DFT results

Compound; Symmetry; Theory; Remark; Mixing energy relative to ReW2O9 and ReMo2O9 in the P-3m1 structure [meV/atom]
ReMoWO9; P3m1; MACE-MPA-0 (machine-learned potential); doubtful: the cell and its end members may not have kept one structure; -4.255